According to HSE06//r2SCAN+rVV10, Si0.5Ge0.5(100), with OH on each dimer's Si and H on its Ge, on alternate sides of the row, after replacing 1.6 OH per nm² by F (1.23 nm² surface cell) (remark: one random arrangement of the alloy; r2SCAN+rVV10 missed its lab check on level shifts) has a highest occupied state of the slab's upper half relative to the vacuum level of -5.43 eV and an E_CBM − E_vac for the slab's top half of -3.71 eV.

According to r2SCAN+rVV10, initially bare Si(100), with buckled dimers (p(2×2)), after adsorbing 5.1 Br per nm² (1.18 nm² cell) (remark: this method missed its lab check on level shifts) has a highest occupied state of the slab's upper half relative to the vacuum level of -5.84 eV and an E_CBM − E_vac for the slab's top half of -4.83 eV.

At the r2SCAN+rVV10 level, a rearranged form of amorphous Si3N4 with NH2 and NH, after replacing 2.6 NH2 per nm² by Cl (1.16 nm² cell) (remark: one patch of a glass that a learned potential made) shows a highest occupied state of the slab's upper half relative to the vacuum level of -5.96 eV and an E_CBM − E_vac for the slab's top half of -1.54 eV.

According to r2SCAN+rVV10, hydroxylated rutile SnO2(110), with 4.7 terminal OH and 4.7 bridging OH per nm², after replacing 7.0 OH per nm² by Cl (1.29 nm² surface cell) (remark: sensitive to the slab's thickness) has a highest occupied state of the slab's upper half relative to the vacuum level of -7.03 eV and an E_CBM − E_vac for the slab's top half of -6.26 eV.

At the r2SCAN+rVV10 level, a rearranged form of amorphous InGaZnO4 with OH, after adsorbing 3.4 HCl per nm² (1.16 nm² cell) (remark: a rebuilt layer, which a real surface needn't reach; one patch of a glass that a learned potential made) shows a highest occupied state of the slab's upper half relative to the vacuum level of -7.60 eV and an E_CBM − E_vac for the slab's top half of -5.37 eV.

According to r2SCAN+rVV10, restructured a-Al2O3 with OH groups after adsorption of 3.6 HF molecules per nm² (1.11 nm² surface cell) (remark: a rebuilt layer, which a real surface needn't reach; one patch of a glass that a learned potential made) has a highest occupied state of the slab's upper half relative to the vacuum level of -6.42 eV and an E_CBM − E_vac for the slab's top half of -1.69 eV.

According to HSE06//r2SCAN+rVV10, the InP(110) surface carrying 1.4 adsorbed hydrogen atoms per nm², with no adsorbates beforehand (1.47 nm² surface cell) (remark: r2SCAN+rVV10 missed its lab check on level shifts) has a highest occupied state of the slab's upper half relative to the vacuum level of -5.18 eV and an E_CBM − E_vac for the slab's top half of -3.52 eV.

According to r2SCAN+rVV10, hydroxylated wurtzite ZnO(0001), with 5.6 bridging OH per nm², after replacing 0.9 OH per nm² by Br (1.08 nm² cell) (remark: a rebuilt layer, which a real surface needn't reach; the polar slab has an unscreened field) has a highest occupied state of the slab's upper half relative to the vacuum level of -5.04 eV and an E_CBM − E_vac for the slab's top half of -3.42 eV.

At the r2SCAN+rVV10 level, initially bare bixbyite-type Y2O3(111) after O → 2 Cl exchange at 3.1 O sites per nm² (1.94 nm² surface cell) (remark: a rebuilt layer, which a real surface needn't reach) shows a highest occupied state of the slab's upper half relative to the vacuum level of -7.62 eV and an E_CBM − E_vac for the slab's top half of -3.00 eV.

According to HSE06//r2SCAN+rVV10, the initially clean α-MoO3(010) surface after adsorption of 0.8 HF molecules per nm² (1.29 nm² surface cell) (remark: the slab may be too thin) has a highest occupied state of the slab's upper half relative to the vacuum level of -9.60 eV and an E_CBM − E_vac for the slab's top half of -6.32 eV.

At the r2SCAN+rVV10 level, the rearranged fluorinated β-Ga2O3(010) surface (terminal and bridging F) at an adsorbed HF coverage of 5.8 nm⁻² (1.37 nm² surface cell) (remark: a rebuilt layer, which a real surface needn't reach) shows a highest occupied state of the slab's upper half relative to the vacuum level of -7.71 eV and an E_CBM − E_vac for the slab's top half of -4.34 eV.

At the HSE06//r2SCAN+rVV10 level, initially bare MgO(100), after adsorbing 5.7 HBr per nm² (1.41 nm² cell) (remark: a rebuilt layer, which a real surface needn't reach) shows a highest occupied state of the slab's upper half relative to the vacuum level of -8.02 eV and an E_CBM − E_vac for the slab's top half of -2.71 eV.